| compound | case | method | remark | change in the vacuum level from the unmodified surface, with potentials aligned deep in the slab [eV] |
|---|---|---|---|---|
| Cl/Si0.5Ge0.5(100)-(2×1) (one Cl per dimer atom) + 13.1 O(ads) per nm² | surface area of 1.23 nm² per cell | rev-vdW-DF2//r2SCAN+rVV10 | a rebuilt layer, which a real surface needn't reach; one random arrangement of the alloy; r2SCAN+rVV10 missed its lab check on level shifts | -0.64 |
| OH-terminated a-Al2O3 (rearranged) after substitution of Br for 5.4 OH per nm² | surface area of 1.11 nm² per cell | RPBE//r2SCAN+rVV10 | a rebuilt layer, which a real surface needn't reach; one patch of a glass that a learned potential made | 2.66 |
| a rearranged form of bare monoclinic HfO2(001), after replacing 2.8 O per nm² by 2 Br each | 1.05 nm² cell | HSE06//r2SCAN+rVV10 | a rebuilt layer, which a real surface needn't reach | 0.05 |
| Si(100)-(2×1):H (one H on each dimer atom) after adsorbing 0.8 HCl per nm² | surface area of 1.18 nm² per cell | HSE06//r2SCAN+rVV10 | a rebuilt layer, which a real surface needn't reach; r2SCAN+rVV10 missed its lab check on level shifts | 0.22 |